Computed values

Calculations on Al₈PNAs₂Bi₂Sb₂ (space group Pm, monoclinic) with PET-OMAD-S (machine-learned potential) yield an E_form of -0.1 eV per atom.
Calculations on neutral Va_Ge in Ta₅BGe₃ (space group P6₃/mcm, hexagonal) (cell size N_atoms = 36) with r2SCAN yield a mean outward displacement of first-shell atoms from the defect site of -0.043 Å and a maximum host-atom displacement of 0.101 Å.
With r2SCAN, we obtain for neutral Va_In in GaInNb₄C₂ (space group P6̄m2, hexagonal) (cell size N_atoms = 32) a near-Fermi-level density of states (DOS, window half-width ≈ 0.4 eV) of 0.440 states/eV per atom.
Calculations on neutral Va_Au (site 2 of 5) in Sn₂In₆AgAu₇ (space group Pmm2, orthorhombic) (cell size N_atoms = 32) with LDA yield a near-Fermi-level density of states (DOS, window half-width ≈ 0.4 eV) of 0.332 states/eV per atom.
With MS2, we obtain for Sn₆Ir₅Mn (space group P3̄1m, trigonal) (pair arrangement: intermediate) a near-Fermi-level density of states (DOS, window half-width ≈ 0.4 eV) of 0.481 states/eV per atom, a spin polarisation of the electronic states near the Fermi level of -7.75 %, a net spin magnetisation per cell of 6.891 Bohr magnetons and a largest atomic spin magnetic moment of 3.595 Bohr magnetons.
With r2SCAN+SOC, we obtain for Sc_Ti (site 2 of 3) in AlCu₂Ti (space group P4mm, tetragonal) (1-in-12 replacement) a near-Fermi-level density of states (DOS, window half-width ≈ 0.4 eV) of 0.454 states/eV per atom.
With HSE06, we obtain for the MgAs₂O₆(112̄0) surface (space group P3̄1m, trigonal) (9.6 Å slab) a nearest-neighbor distance averaged over all atoms of 1.801 Å, an extent of the slab's atomic coordinates along the surface normal of 8.999 Å and a shortest interatomic distance of 1.667 Å.
Calculations on the BiAsSe(110) surface (space group Pnma, orthorhombic) (3.5 Å slab) with SevenNet-0 (machine-learned potential) yield a surface energy per unit area of 0.2 J m⁻².